With r2SCAN, we obtain for GaAu₂Mg₃ [P4/mmm] a mean atoms-in-molecules (AIM) charge on Mg of 1.60 e, a mean atoms-in-molecules (AIM) charge on Au of -1.75 e and a mean atoms-in-molecules (AIM) charge on Ga of -1.30 e. With r2SCAN, we obtain for Pt₃Rh₃Mo₂ [Pm] a mean atoms-in-molecules (AIM) charge on Mo of 1.15 e, a mean atoms-in-molecules (AIM) charge on Rh of -0.19 e and a mean atoms-in-molecules (AIM) charge on Pt of -0.58 e.